Computed values

Task: estimate the transition-state theory on RPBE//r²SCAN+rVV10 result for the reaction AsH3(g) → AsH2* + H* (dissociative adsorption; AsH2 goes to the Al atom and H to the As atom) at two bonded surface atoms (bare Al and bare As) on clean AlAs (110) facet (in-plane supercell area 1.36 nm²) (remark: r2SCAN+rVV10 missed its lab check on barriers; a higher saddle may lie on the way).
Answer: log10 of the number of barrier crossings per second per free site from the gas at 1 Torr, 400 °C -3.3, log10 of the number of barrier crossings per second per free site from the gas at 1 Torr, 550 °C -2.1 and log10 of the number of barrier crossings per second per free site from the gas at 1 Torr, 700 °C -1.3

Q: What does r²SCAN+rVV10 give for the reaction SiMe3(NMe2) → SiMe3* + NMe2* (dissociative adsorption) on bare anatase TiO2(101) (1.16 nm² cell) (remark: this method missed its lab check on barriers)?
A: The Ea from the adsorbed state is 0.78 eV, the ETS − E(separated reactants) is -0.47 eV, the reverse barrier is 0.86 eV and the overall reaction barrier, maximum energy rise from any state to a subsequent state is 0.78 eV.

Q: What does PBEsol ΔSCF on r²SCAN+rVV10 geometries give for a Zr atom (bonded to 4 N, and to 3 Co of the surface) of intact adsorbed Zr(NEtMe)4 on clean CoSi2(111) surface with Si–Co–Si trilayer termination (θ = 0.91 nm⁻²) (remark: not checked against measurements; less sure for a transition metal in a compound)?
A: The core-level Zr 3d5/2 binding-energy shift (relative to Zr bonded to 4 N in gaseous Zr(NEtMe)4, after adding the adsorbate-free surface's work function) is 0.64 eV.

Q: What does r²SCAN-D4//ωB97X-D3(BJ) give for the gas-phase ion-pair dissociation e⁻ + SnF2Cl2 → SnF2Cl⁺ + Cl⁻ + e⁻ (remark: not checked against measurements)?
A: The thermochemical threshold Eth(0 K) is 9.53 eV.